Computed values

Crystal; Case; Functional; Remark; Result
an antiparallel bilayer of PtSe2 on HfSe2 sliding from AbC AcB to AbC BaC stacking; sites lettered from the bottom, anions in capitals, strained to a common lattice; LDA; not checked against measurements; peak interlayer shear stress (out of AbC AcB stacking) 501 MPa
tantalum on the Co sublattice at the Σ11 (113)[1-10] symmetric tilt grain boundary in fluorite CoSi2; solute coverage 1.07 atoms/nm²; LAK + Landauer transport; "the same calculation in r2SCAN missed its lab check on pure metals' clean boundaries; may not be converged"; "change in specific resistance relative to the clean grain boundary 0.43 fΩ m²; RA product 2.49 fΩ m²; average electron reflection coefficient 66.4 %; G/A (Landauer) 0.2665 ×10¹⁵ S/m²"
dissociative electron ionisation of an isolated PtOCl2 molecule into PtOCl⁺, atomic chlorine and 2 outgoing electrons; -; r2SCAN-D4//ωB97X-D3(BJ); "not checked against measurements; a ground state's spin is unsure"; Eth (thermochemical, 0 K) 12.77 eV
free-standing (110) film of 5 cation layers cut from zinc blende (F-43m) AlN; indexed with a = 4.4 Å, b = 4.4 Å, c = 4.4 Å, no adsorbates; HSE06 on r2SCAN+rVV10 geometries; "this method missed its lab check; the k-mesh can miss a band edge"; mean bulk-based ionization potential (IP) of the top and bottom surfaces 7.04 eV